First-principles data

PdNi2 (Immm), (100) surface, 6.5 Å film | DFT-PBEsol | net magnetic moment μ: 0.58 μ_B/atom
Ti5Al2C3 MAX phase, substitutional vanadium on the aluminum site, 1 in every 8 substituted | PBEsol+DMFT | maximum PM-phase persistent d-shell moment: 2.104 μ_B | largest instantaneous d-shell magnetic moment: 2.717 μ_B
La2Te3 (lanthanum telluride) (Fddd) | HSEsol | calculated band-gap energy: 1.66 eV [expt.: La2Te3 (I-43d): band gap 1.4 eV]
Mg-Zr-Ir-In compound MgZrIrIn (F-43m) | DFT-r2SCAN | a: 6.597 Å